DFT results

crystal	symmetry	theory	formation energy [eV/atom]
Nb5Ru7TiW	Amm2, No. 38	GGA-PBE	-0.21